Calculated properties

crystal & space group & system & functional & remark & isotropic hyperfine parameter a(⁶⁹Ga) [MHz] & ⁶⁹Ga anisotropic hyperfine parameter b (A∥ = a + 2b) [MHz] \\
\hline
GaN (gallium nitride) & - & P_N–V_N complex, charge 0, spin 1/2, about Cs symmetry, nucleus: Ga with 4 N at 1.93 to 1.94 Å, 6.19 Å from the atom with the most spin & DD-PBE0 on HSE06 geometries & the isotropic part lacks core polarization & 60.1 & 4.92 \\
beta-gallium oxide & - & Na_Ga, charge -1, spin 1/2, on the Ga site with 6 O at a mean 2.00 Å, about C1 symmetry, nucleus: Ga with 6 O at 1.94 to 2.07 Å, 4.45 Å from the atom with the most spin & DD-PBE0 on HSE06 geometries & the isotropic part lacks core polarization & -5.71 & 0.74 \\
InGaZnO4 (IGZO) & P2/m, no. 10 & F_i–H_i complex, Ga and Zn ordered in rows, charge +1, spin 1/2, about C1 symmetry, nucleus: Ga with 5 O at 1.88 to 2.07 Å, 1.91 Å from the atom with the most spin & DD-PBE0 on HSE06 geometries & a lower, rearranged state exists; the isotropic part lacks core polarization & -99.3 & -2.71 \\
GaAs (gallium arsenide) & - & O_As, charge 0, spin 1/2, about C3v symmetry, nucleus: Ga with 4 As at 2.45 to 2.46 Å, 4.05 Å from the atom with the most spin, mean of 3 alike & PBEsol on HSE06 geometries & this charge is never the stable one; the isotropic part lacks core polarization & 110 & 4.51 \\